Simulation summary

| Crystal | System | Functional | Remark | Adsorbate binding energy E<sub>b</sub> (more negative = stronger binding) [eV] |
|---|---|---|---|---|
| AsH<sub>3</sub>-adsorbed α-cristobalite SiO<sub>2</sub> (101) surface, 4.9 single silanol groups/nm² | coverage 0.61 per nm², intact | RPBE-D3//r²SCAN+rVV10 | the same calculation in r2SCAN+rVV10 missed its lab check | -0.26 |
| AlMe2Cl adsorbed on Si(111), with one OH on each top Si atom | coverage 0.87 per nm², intact | RPA@PBEsol//r²SCAN+rVV10 | not checked against measurements; an idealized termination; counts from the monomer, though the vapour can be largely dimers | -1.31 |
| SiMe3Cl adsorbed on hydroxylated monoclinic HfO2(-111), with 2.3 terminal OH and 2.3 bridging OH per nm² | coverage 0.76 per nm², intact | RPA@PBEsol//r²SCAN+rVV10 | not checked against measurements; at best metastable, as a reacted form is lower in r2SCAN+rVV10 | -0.64 |